1. α-cristobalite SiO2(101) at a hydroxyl coverage of 4.9 nm⁻² (one OH per silanol Si), reaction Sn-O-H* + SiMe3(NMe2) → Sn-O-SiMe3* + HNMe2 (next cycle's ligand exchange; following O-H* + SnCl4 → O-SnCl3* + HCl and then O-SnCl3* + H2O → O-SnCl2(OH)* + HCl and then O-SnCl2(OH)* + H2O → O-SnCl(OH)2* + HCl and then O-SnCl(OH)2* + H2O → O-Sn(OH)3* + HCl; the grafted Sn is bonded to one O and one OH of the surface), lateral cell size 1.63 nm²: r2SCAN+rVV10 (remark: not checked against measurements; includes a rearrangement of the surface; other bonds change too; the reference surface relaxed to a lower form; the starting fragment isn't quite the equation's) pre-reaction adsorption energy (negative = energetically favorable) -0.43 eV
2. slab of Si(110) whose top-layer atoms are each capped with one F, etch step F2(g) → F (on a further Si) + F (on the site's neighbour Si), with the surface's Si-Si parted (the first reaction of F2 near the Si-Si chain bond of (*Si)(*SiF)2SiF), 1.25 nm² slab model: rev-vdW-DF2//r2SCAN+rVV10 (remark: not checked against measurements) energy of adsorption before reaction (negative = favourable) -0.10 eV, product energy minus the sum of the isolated reactant energies -6.48 eV